First-principles data

Formula  Symmetry  Theory  Remark  Result
Al₄AsSb₃  P-43m, cubic  DFT (r2SCAN)  signs depend on the cell's orientation  d14 (SHG) -51.4 pm/V
MoN₄WZn₂  P-6m2, hexagonal  DFT (r2SCAN)  signs depend on the cell's orientation  d22 (SHG) -6.75 pm/V
Ge₅Si₁₁  P1, triclinic  DFT (r2SCAN)  signs depend on the cell's orientation  d14 (SHG) 0.14 pm/V; d31 (SHG) 0.07 pm/V; d11 (SHG) -0.07 pm/V; d32 (SHG) 0.05 pm/V
MgNbO₆V  P4₂nm, tetragonal  DFT (r2SCAN)  signs depend on the cell's orientation  d33 (SHG) 20.5 pm/V; d31 (SHG) 16.9 pm/V
C16H14K2N6O5  C2  DFT (r2SCAN)  signs depend on the cell's orientation  d16 (SHG) -0.53 pm/V; d22 (SHG) -0.46 pm/V; d23 (SHG) -0.14 pm/V; d14 (SHG) 0.00 pm/V
InGa2N3  Cmc21  DFT (r2SCAN)  signs depend on the cell's orientation  d32 (SHG) 2.63 pm/V; d33 (SHG) -0.64 pm/V; d31 (SHG) -0.50 pm/V
Na₂O₇TeU  Ama2, orthorhombic  DFT (r2SCAN)  signs depend on the cell's orientation  d31 (SHG) 1.82 pm/V; d32 (SHG) -1.12 pm/V; d33 (SHG) 0.04 pm/V
stannite CZGeS  I-42m, tetragonal  DFT (r2SCAN)  signs depend on the cell's orientation  d14 (SHG) -45.6 pm/V
Ca4O(PO4)2  P21  DFT (r2SCAN)  signs depend on the cell's orientation  d14 (SHG) -0.08 pm/V; d16 (SHG) -0.08 pm/V; d22 (SHG) 0.04 pm/V; d23 (SHG) -0.03 pm/V
CaO₁₀P₂Ti₂  Fdd2, orthorhombic  DFT (r2SCAN)  signs depend on the cell's orientation  d33 (SHG) 9.99 pm/V; d31 (SHG) 9.13 pm/V; d32 (SHG) 1.51 pm/V
BaP₁₀Si₇  P1, triclinic  DFT (r2SCAN)  signs depend on the cell's orientation  d14 (SHG) -23.4 pm/V; d22 (SHG) -20.6 pm/V; d13 (SHG) 12.3 pm/V; d16 (SHG) -0.80 pm/V
Cu₂La₂O₂SeTe  P4mm, tetragonal  DFT (r2SCAN)  signs depend on the cell's orientation  d33 (SHG) -3.38 pm/V; d31 (SHG) 2.87 pm/V
Ag₄Se₄Ti  I-42m, tetragonal  DFT (r2SCAN)  signs depend on the cell's orientation  d14 (SHG) 64.0 pm/V
Y4C3  I-43d  DFT (r2SCAN)  signs depend on the cell's orientation  d14 (SHG) 97.3 pm/V
ZrOSe  P213  DFT (r2SCAN)  signs depend on the cell's orientation  d14 (SHG) 37.1 pm/V
LaN₄PZn₂  I-42m, tetragonal  DFT (r2SCAN)  signs depend on the cell's orientation  d14 (SHG) -9.14 pm/V
Mg₃O₇Ti₂  Cmc2₁, orthorhombic  DFT (r2SCAN)  signs depend on the cell's orientation  d33 (SHG) -12.1 pm/V; d32 (SHG) -3.00 pm/V; d31 (SHG) -0.61 pm/V
Al₂CS  P-4m2, tetragonal  DFT (r2SCAN)  signs depend on the cell's orientation  d31 (SHG) 7.53 pm/V
Ge₃S₄Sn  Pm, monoclinic  DFT (r2SCAN)  signs depend on the cell's orientation  d12 (SHG) 39.6 pm/V; d11 (SHG) 27.7 pm/V; d33 (SHG) -13.5 pm/V; d31 (SHG) -9.73 pm/V; d32 (SHG) -2.80 pm/V; d13 (SHG) 2.16 pm/V
Ba₃ZnB₅O₁₀(PO₄) (BZBP)  Pmn2₁, orthorhombic  DFT (r2SCAN)  signs depend on the cell's orientation  d31 (SHG) 1.04 pm/V; d33 (SHG) -0.47 pm/V; d32 (SHG) -0.42 pm/V
Li₃VO₄·8H₂O  P1, triclinic  DFT (r2SCAN)  signs depend on the cell's orientation  d23 (SHG) 0.97 pm/V; d22 (SHG) -0.97 pm/V; d11 (SHG) 0.93 pm/V; d12 (SHG) -0.70 pm/V; d13 (SHG) -0.59 pm/V; d31 (SHG) 0.43 pm/V
ZnMo2O7  P21  DFT (r2SCAN)  signs depend on the cell's orientation  d22 (SHG) 2.72 pm/V; d23 (SHG) -1.34 pm/V; d16 (SHG) 0.60 pm/V; d14 (SHG) 0.31 pm/V
BaCu₂SnSe₄ (BCTSe)  Ama2, orthorhombic  DFT (r2SCAN)  signs depend on the cell's orientation  d33 (SHG) 48.0 pm/V; d32 (SHG) 37.3 pm/V; d31 (SHG) -23.8 pm/V
AgInMg₂S₄  Cm, monoclinic  DFT (r2SCAN)  signs depend on the cell's orientation  d12 (SHG) 9.25 pm/V; d31 (SHG) -3.20 pm/V; d11 (SHG) 0.98 pm/V; d33 (SHG) -0.84 pm/V; d32 (SHG) 0.31 pm/V; d13 (SHG) -0.07 pm/V
La₂O₈Ti₂Zn  P-4m2, tetragonal  DFT (r2SCAN)  signs depend on the cell's orientation  d31 (SHG) 0.71 pm/V
russellite bismuth tungsten oxide  -  DFT (r2SCAN)  signs depend on the cell's orientation  d33 (SHG) 8.28 pm/V; d31 (SHG) 6.19 pm/V; d32 (SHG) 4.27 pm/V
CaAgSb  P63mc  DFT (r2SCAN)  signs depend on the cell's orientation  d33 (SHG) -117 pm/V; d31 (SHG) 66.0 pm/V
Tm(HCO₂)₃ (thulium(III) formate)  R3m, rhombohedral  DFT (r2SCAN)  signs depend on the cell's orientation  d22 (SHG) 1.88 pm/V; d33 (SHG) -0.57 pm/V; d31 (SHG) -0.31 pm/V
AgCaF₆Rh  P4₂nm, tetragonal  DFT (r2SCAN)  signs depend on the cell's orientation  d31 (SHG) -11.6 pm/V; d33 (SHG) 1.76 pm/V
Ni₄Sb₄TiZr₂  I-42m, tetragonal  DFT (r2SCAN)  signs depend on the cell's orientation  d14 (SHG) -109 pm/V
AlBa₂S₅Y  Cmc2₁, orthorhombic  DFT (r2SCAN)  signs depend on the cell's orientation  d32 (SHG) 3.26 pm/V; d31 (SHG) -2.46 pm/V; d33 (SHG) 2.37 pm/V
sulvanite-type copper niobium sulfide  -  DFT (r2SCAN)  signs depend on the cell's orientation  d14 (SHG) -7.65 pm/V